MgS [R3m] by r2SCAN meta-GGA → orientationally averaged electronic relative permittivity εr,∞ 3.759, static refractive index n(0) averaged over directions 1.939, ne − no 0.014; vs experiment: MgS (halite structure, Fm-3m): refractive index = 2.27 (at 589 nm); MgS (rock-salt, Fm-3m): electronic permittivity = 5.11
chalcopyrite ZnSiAs2 [I-42d] by r2SCAN meta-GGA → orientationally averaged electronic relative permittivity εr,∞ 10.99, static refractive index n(0) averaged over directions 3.315; vs experiment: electronic permittivity = 10.475 (along c), refractive index = 3.19 (chalcopyrite, at 10600 nm)